Calculated properties

BEEF-vdW, on RPBE's structures predicts that L12 Mn₃Ge (111) (remark: relaxed again into space group P4mm) has a BEEF-vdW hydrogen adsorption energy E_ads of -0.68 eV, a BEEF-vdW nitrogen adsorption energy E_ads of -0.98 eV and a ΔE_H* − ΔE_N* from BEEF-vdW of 0.30 eV.
BEEF-vdW, on RPBE's structures predicts that hexagonal Cu₅Si (0001) [P6̄2m, No. 189] has a BEEF-vdW hydrogen adsorption energy E_ads of -0.17 eV, a BEEF-vdW oxygen adsorption energy E_ads of 0.06 eV and a ΔE_H* − ΔE_O* from BEEF-vdW of -0.23 eV.
BEEF-vdW, on RPBE's structures predicts that the (210) surface of Pd2B [Pa-3] (slab: large) has a BEEF-vdW hydrogen adsorption energy E_ads of -0.11 eV, a BEEF-vdW sulfur adsorption energy E_ads of -1.24 eV and a ΔE_H* − ΔE_S* from BEEF-vdW of 1.13 eV.
BEEF-vdW, on RPBE's structures predicts that rhombohedral Hf₅S₈ (011̄2) [R3̄m, No. 166] (slab: large) has a BEEF-vdW hydrogen adsorption energy E_ads of 0.07 eV.
BEEF-vdW, on RPBE's structures gives tetragonal Hf₂HTe (001) [P4/nmm, No. 129] (slab: large) a BEEF-vdW hydrogen adsorption energy E_ads of -0.40 eV, a BEEF-vdW sulfur adsorption energy E_ads of 1.05 eV and a ΔE_H* − ΔE_S* from BEEF-vdW of -1.44 eV.
BEEF-vdW, on RPBE's structures predicts that cubic Ti₇TaN₈ (100) [Fm3̄m, No. 225] (slab: large) has a BEEF-vdW hydrogen adsorption energy E_ads of -0.28 eV.
BEEF-vdW, on RPBE's structures gives orthorhombic ordered Ta₀.₅Nb₀.₅Si₂ (101) [F222, No. 22] (slab: large) a BEEF-vdW hydrogen adsorption energy E_ads of -0.23 eV.
BEEF-vdW, on RPBE's structures gives orthorhombic Mg₂Pd₇CdB₂ (010) [Cmmm, No. 65] (slab: large) a BEEF-vdW hydrogen adsorption energy E_ads of 0.10 eV, an E_ads of CO (BEEF-vdW) of -1.06 eV and a hydrogen adsorption energy minus CO adsorption energy calculated with the BEEF-vdW functional of 1.17 eV.